DFT results

CsAgSiTe3 (space group P213), temperature: 300
functional: Boltzmann equation in PET-MAD, on a structure that the potential relaxed and DFT didn't
mean lattice thermal conductivity at 300 K by the Boltzmann equation in a learned potential: 0.15 W/(m K)
lattice thermal conductivity in its best direction at 300 K by the Boltzmann equation in a learned potential: 0.15 W/(m K)
lattice thermal conductivity in its worst direction at 300 K by the Boltzmann equation in a learned potential: 0.15 W/(m K)
ratio of the best direction's lattice thermal conductivity to the worst's at 300 K by the Boltzmann equation in a learned potential: 1.00
mean lattice thermal conductivity with one isotope of each element at 300 K by the Boltzmann equation in a learned potential: 0.15 W/(m K)
mean width of the phonons, as a share of their frequency, at 300 K by the Boltzmann equation in a learned potential: 7.59 %

rhombohedral NaCu3Re6Te3S8 (space group R-3c)
functional: r2SCAN
theoretical band gap: 1.52 eV

orthorhombic sodium thorium bromide Na2ThBr6 (space group Pnnm)
functional: r²SCAN+rVV10
shear modulus: 6 GPa
Young's modulus: 17 GPa

hexagonal sodium tantalum niobium oxide Na2TaNbO4 (space group P-6m2), temperature: 300
functional: Boltzmann equation in the hybrid HSE06
mean lattice thermal conductivity in HSE06 at 300 K: 31.6 W/(m K)
mean width of the phonons, as a share of their frequency, at 300 K by the Boltzmann equation in HSE06: 0.98 %
share of the lattice thermal conductivity that is tunnelling between modes at 300 K by the Boltzmann equation in HSE06: 0.49 %

rhombohedral Bi4Te3S3 (space group R3m)
functional: strained cells' levels (r²SCAN, without spin-orbit coupling)
electrons' deformation potential: 4.5 eV

orthorhombic Rb2BaGeTe4 (space group P212121), temperature: 300
functional: r²SCAN+rVV10
lattice thermal conductivity along c at 300 K by the Boltzmann equation in r2SCAN: 0.26 W/(m K)

orthorhombic ZnAlAsSe (space group Pmn21)
functional: Boltzmann equation in r²SCAN+rVV10
share of the lattice thermal conductivity that is tunnelling between modes at 300 K by the Boltzmann equation in r2SCAN: 0.45 %
ratio of the best direction's lattice thermal conductivity to the worst's at 300 K by the Boltzmann equation in r2SCAN: 1.11
lattice thermal conductivity in its worst direction at 300 K by the Boltzmann equation in r2SCAN: 15.18 W/(m K)
mean width of the phonons, as a share of their frequency, at 300 K by the Boltzmann equation in r2SCAN: 0.71 %
mean lattice thermal conductivity at 300 K by the Boltzmann equation in r2SCAN: 15.78 W/(m K)
mean lattice thermal conductivity in r2SCAN with dispersion forces at 300 K in grains of 20 nm: 3.3 W/(m K)

Sc4SbTe3 (space group Pm-3m)
functional: r²SCAN, from the optical spectrum
plasma energy of the free electrons: 4.50 eV

Rb3KLi2Fe2F12 (space group R3m)
functional: r2SCAN
theoretical least direct gap: 2.43 eV

rhombohedral nickel oxide Ni2O3 (0001) (space group R-3)
functional: r²SCAN+U
surface energy: 1.10 J/m2

hexagonal dysprosium tantalum nitride DyTaN2 (10-11) (space group P63/mmc)
functional: r2SCAN
surface energy: 2.28 J/m2

tetragonal indium tin antimonide InSn2Sb (space group I-42d)
functional: r²SCAN+rVV10
net moment: 0.00 μB/atom